First-principles data

r²SCAN run on YRh3C (yttrium rhodium carbide) (#221) finished: resistivity ρ at 300 K = 26.0 uOhm cm
r2SCAN+rVV10 run on Rb2PtSe2 (Immm), at 600 K finished: lattice thermal conductivity along the a axis within a single 100 nm grain = 2.0 W/(m·K), lattice thermal conductivity along the b axis within a single 100 nm grain = 0.55 W/(m·K), lattice thermal conductivity along the c axis within a single 100 nm grain = 0.60 W/(m·K)
r2SCAN+U run on LiBaMnO3 (lithium barium manganese oxide) (#63), temperature: 300 K finished: lattice thermal conductivity (κl) along [100] = 2.8 W/(m·K), κL,b = 2.5 W/(m·K), lattice thermal conductivity along the c axis = 4.7 W/(m·K)
r²SCAN run on Hg2Zn2OF6 (#227), temperature: 300 K finished: frequency below which phonons contribute 50% of κL = 38 1/cm, frequency below which phonons contribute 90% of κL = 227 1/cm
r2SCAN+U run on Zn2Mn3O8 (zinc manganese oxide) (#12), temperature: 300 K finished: cubic-to-harmonic force ratio in percent at classical thermal displacements = 14, 100 × τ_4ph⁻¹/τ_total⁻¹ for heat-carrying modes = 8, percentage of lattice thermal conductivity from wave-like tunnelling = 3
r²SCAN run on Ag2TiTe3O12 (#12) (remark: has imaginary modes) finished: electronic contribution to the dielectric constant = 4.15, optical refractive index = 2.04, birefringence Δn = 0.144, optical reflectivity at photon energies below Eg = 0.117, clamped-ion polarisability = 31.8 Å³ per formula unit, maximum polar LO phonon wavenumber = 825 1/cm
r²SCAN run on Ba2Sn3O8 (C2/m) finished: Ba RMS displacement per axis at 0 K = 0.036 angstrom, Sn RMS displacement per axis at 0 K = 0.032 angstrom, O RMS displacement per axis at 0 K = 0.057 angstrom
HSE06 run on MnInGaO4 (Imma) finished: electronic contribution to the dielectric constant = 4.00, optical refractive index = 2.00, birefringence Δn = 0.040, optical reflectivity at photon energies below Eg = 0.111, clamped-ion polarisability = 9.88 Å³ per formula unit
r2SCAN + SOC run on AsSeI (#14) finished: S_undoped(900 K) = -316 μV/K
HSE06 run on AgBiCr2O8 (silver bismuth chromium oxide) (#82) finished: electronic contribution to the dielectric constant = 5.93, optical refractive index = 2.43, birefringence Δn = 0.145, optical reflectivity at photon energies below Eg = 0.174, clamped-ion polarisability = 22.2 Å³ per formula unit
HSE06 + SOC run on Ba3Sc2S6 (barium scandium sulfide) (#139), conduction-band electrons finished: thermoelectric power at 900 K and a carrier density of 1e+18 cm⁻³ = -614 μV/K, thermoelectric power at 900 K and a carrier density of 1e+19 cm⁻³ = -416 μV/K, thermoelectric power at 900 K and a carrier density of 1e+20 cm⁻³ = -218 μV/K, thermoelectric power at 900 K and a carrier density of 1e+21 cm⁻³ = -67 μV/K
HSE06 + SOC run on Ca2Ta2O7 (calcium tantalum oxide) (#12), conduction-band electrons finished: maximum power factor divided by relaxation time at room temperature = 13 ×10¹⁰ W/(m K² s), maximum power factor divided by relaxation time at 600 K = 11 ×10¹⁰ W/(m K² s), maximum power factor divided by relaxation time at 900 K = 9.6 ×10¹⁰ W/(m K² s)
r2SCAN + SOC run on Au2TeS (#8), conduction-band electrons (remark: The undoped crystal's own electrons and holes change the coefficient by 10 μV/K or more up to 10²⁰ per cm³ at 300 K, up to 10²⁰ at 600 K and up to 10²⁰ at 900 K, and the second set's often at heavier doping and lower temperature too. Those values hang on the overlap, and on giving electrons and holes the same relaxation time. r2SCAN can close a real gap. HSE06 gives these bands no gap) finished: thermoelectric power at 600 K and a carrier density of 1e+18 cm⁻³ = -13 μV/K, thermoelectric power at 600 K and a carrier density of 1e+19 cm⁻³ = -14 μV/K, thermoelectric power at 600 K and a carrier density of 1e+20 cm⁻³ = -29 μV/K, thermoelectric power at 600 K and a carrier density of 1e+21 cm⁻³ = -43 μV/K
r2SCAN+rVV10 run on PtGeO4 (#12) finished: vibrational free energy at 50 K = 80 meV atom⁻¹, vibrational free energy at 100 K = 79 meV atom⁻¹, vibrational free energy at 200 K = 72 meV atom⁻¹, vibrational free energy at 298 K = 60 meV atom⁻¹, vibrational free energy at 600 K = -11 meV atom⁻¹, vibrational free energy at 1000 K = -159 meV atom⁻¹
r2SCAN+U and HSE06 run on trirutile LiFe2F6 (#136) (remark: has imaginary modes) finished: electronic contribution to the dielectric constant = 6.99, optical refractive index = 2.64, birefringence Δn = 2.496, optical reflectivity at photon energies below Eg = 0.204, clamped-ion polarisability = 15.8 Å³ per formula unit, maximum polar LO phonon wavenumber = 602 1/cm
r²SCAN run on Ba2LaSbO6 (#148) finished: hole Fröhlich coupling constant = 7.98, mean longitudinal optical phonon energy = 53 meV
r2SCAN and r2SCAN+rVV10 run on Ba(PF6)2 (P1) (remark: signs depend on the cell's orientation) finished: electro-optic coefficient r21 = -0.10 pm/V, electro-optic coefficient r32 = 0.10 pm/V, electro-optic coefficient r23 = 0.07 pm/V, electro-optic coefficient r31 = -0.06 pm/V, electro-optic coefficient r11 = 0.06 pm/V, electro-optic coefficient r62 = -0.04 pm/V
r2SCAN+rVV10 run on Ba2Ag2NpS5 (barium silver neptunium sulfide) (#12) finished: highest phonon frequency ω_max = 315 1/cm, frequency of the uppermost LO branch as q → 0 = 314 1/cm, phonon band center = 154 1/cm, TD derived from the average phonon frequency = 296 K, maximum phonon gap = 48 1/cm, zero-point energy = 28.7 meV atom⁻¹
r2SCAN + SOC run on Sr8Cu3In4N5 (strontium copper indium nitride) (#71), conduction-band electrons (remark: The undoped crystal's own electrons and holes change the coefficient by 10 μV/K or more up to 10²¹ per cm³ at 300 K, up to 10²¹ at 600 K and up to 10²¹ at 900 K, and the second set's often at heavier doping and lower temperature too. Those values, of which some even have their sign reversed, hang on the overlap, and on giving electrons and holes the same relaxation time. r2SCAN can close a real gap) finished: thermoelectric power at room temperature and a carrier density of 1e+18 cm⁻³ = -8 μV/K, thermoelectric power at room temperature and a carrier density of 1e+19 cm⁻³ = -9 μV/K, thermoelectric power at room temperature and a carrier density of 1e+20 cm⁻³ = -11 μV/K, thermoelectric power at room temperature and a carrier density of 1e+21 cm⁻³ = 14 μV/K
HSE06 + SOC run on CuAlSeS (I212121), electrons finished: peak thermoelectric power factor per relaxation time at room temperature for a thermopower magnitude of 100 μV/K or more = 1.9 ×10¹⁰ W/(m K² s), peak thermoelectric power factor per relaxation time at 600 K for a thermopower magnitude of 100 μV/K or more = 9.8 ×10¹⁰ W/(m K² s), peak thermoelectric power factor per relaxation time at 900 K for a thermopower magnitude of 100 μV/K or more = 24 ×10¹⁰ W/(m K² s)
PBEsol + SOC run on Y3PdPt2In3 (P-62m) finished: resistivity ρ at 300 K = 40.0 uOhm cm
r²SCAN run on BiScS2 (bismuth scandium sulfide) (#166) finished: slope of ω(P) for the highest-energy phonon = 6.1 cm-1/GPa, mode Grüneisen parameter of the highest-frequency phonon = 1.10, min. Grüneisen γ (modes ≥ 50 cm-1) = 0.77, bulk modulus of elasticity = 62 GPa
r2SCAN+rVV10 run on BiCu3O2(SeO3)2I (Pmmn), at 300 K finished: lattice thermal conductivity along the a axis within a single 100 nm grain = 1.9 W/(m·K), lattice thermal conductivity along the b axis within a single 100 nm grain = 2.1 W/(m·K), lattice thermal conductivity along the c axis within a single 100 nm grain = 0.85 W/(m·K)
r²SCAN run on Sr2YbNbO6 (P21/c), at 600 K finished: wavenumber below which modes carry 50% of the heat in a polycrystal with 100 nm grains = 62 1/cm, wavenumber below which modes carry 90% of the heat in a polycrystal with 100 nm grains = 197 1/cm